{"formula": "gaseous CoCp(CO)(SMe2)", "case": "name: carbonyl(cyclopentadienyl)(dimethyl sulfide)cobalt", "xc": "ωB97M-V//ωB97X-D3(BJ)", "remark": "a ground state's spin is unsure", "singlet–triplet electronic energy gap (E_T − E_S) [eV]": 0.11}